First-principles data

| Compound | Space group | System | Method | Remark | Result |
|---|---|---|---|---|---|
| HfO2 | - | (100) film, about 9 Å thick | HSE06 hybrid DFT | - | electron affinity 1.4 eV |
| MnFe | Pm-3m | (110) surface, 7.8 Å film | DFT-LDA | doubtful | mean distance to the nearest neighbour 2.381 Å; distance between the film's outermost nuclei 6.343 Å; shortest distance between two atoms 2.368 Å |
| (001)-oriented marcasite FeTe2 surface | Pnnm | 11.5 Å film | MACE-MPA-0 (machine-learned potential) | - | surface energy 0.8 J/m² |
| (11-20)-oriented HfNbC2 surface | P-6m2 | 8.0 Å film | PET-MAD-S 1.6 (machine-learned potential) | - | surface energy 3.6 J/m² |
| PbSiGeC | I2_12_12_1 | - | optB88-vdW | - | density of states within about 0.4 eV of the Fermi level 0.130 states/eV per atom |
| MgCdSe2O8 | C2/m | - | MACE-MPA-0 (machine-learned potential) | - | transverse speed of sound in a polycrystal 2.661 km/s; elastic Debye temperature 365.4 K |
| Li3Al2GaO6 | C2/m | - | HSE06@PBE | - | theoretical smallest direct gap 7.250 eV |
| (010)-oriented TaNbO5 surface | Cm | 7.7 Å film | DFT (PBE) | - | surface energy 0.6 J/m² |
| (11-20)-oriented ZnSiN2 surface | P3m1 | 7.6 Å film | HSE06@PBE | - | theoretical band gap 2.5 eV |
| TaMoN2 | P-3m1 | - | DFT (PBEsol) | - | lattice constant a 2.865 Å; lattice constant c 5.736 Å |
| (11-20)-oriented ordered Mg0.5Zn0.5O surface | R3m | 9.7 Å film | DFT (PBE) | doubtful: it includes the strain energy of another functional's geometry | surface energy 1.1 J/m² |
| (11-20)-oriented ordered Ga0.5Al0.5N surface | P3m1 | 7.9 Å film | PBE+D3(BJ) | doubtful: it includes the strain energy of another functional's geometry | surface energy 2.4 J/m² |
| GaAs | I-4m2 | Sn dopant on an As site, under -3% of biaxial strain in the (001) plane, 1 in 16 | PBE+D3 | doubtful: it includes the strain energy of another functional's geometry | substitution energy 1.7 eV |
| Ge3C | P3m1 | Ga substituting for Ge (next to 4 Ge), 1 in 27 | DFT (PBEsol) | - | lattice constant a 3.564 Å; lattice constant c 6.177 Å; mean distance from the doped site to its 4 nearest neighbours 2.374 Å; change in volume per atom -0.550 % |
| ordered Ge0.875Si0.125 | Pmn2_1 | neutral antisite Si on the Ge sublattice (site 5 of 7), 32-atom cell | DFT-LDA | - | theoretical gap between filled and empty levels 0.000 eV |
| normal spinel Mg2SnO4 | - | - | MACE-MPA-0 (machine-learned potential) | - | bulk modulus 148 GPa |
| ordered TiSi0.5Ge0.5 | P2/m | under +1.5% of biaxial strain in the (001) plane (on the ordered crystal's own axes) | DFT (PBEsol) | - | lattice constant a 2.866 Å; lattice constant b 3.828 Å; lattice constant c 5.592 Å |
| Ti2HfCN2 | Imm2 | - | DFT (PBEsol) | - | energy of formation -1.6 eV per atom |
| ZnCd3Se4O12 | P-1 | - | SevenNet-0 (machine-learned potential) | - | energy of formation -1.0 eV per atom |
| δ-WN | P-6m2 | - | DFT-LDA | - | density of states within about 0.2 eV of the Fermi level 0.476 states/eV per atom; mean Fermi velocity 7.455 10⁵ m/s |
| AlNbO4 | Pbcn | N dopant on an O site (next to 1 Al and 2 Nb), 1 in 32 | DFT (PBEsol) | - | substitution energy 5.1 eV |
| (010)-oriented FeCoNi surface | Imm2 | 8.8 Å film | DFT (PBE) | - | work function 4.2 eV |
| TiO2 | - | film, in (101) orientation,, about 10 Å thick | LAK | - | electron affinity 4.5 eV |
| (010)-oriented Hf3Zr3SiC2N3 surface | Cm | 10.0 Å film | DFT (PBEsol) | - | mean distance to the nearest neighbour 2.180 Å; distance between the film's outermost nuclei 8.409 Å; shortest distance between two atoms 2.096 Å |